With rev-vdW-DF2, we obtain for Si/Ti-terminated Ti5Si3(0001) with adsorbed SiI2OCH(CH3)2 (remark: the program warned about an electronic state; some starts fell apart, so it may be short-lived) a Si–I bond distance in the adsorbate of 2.57 Å.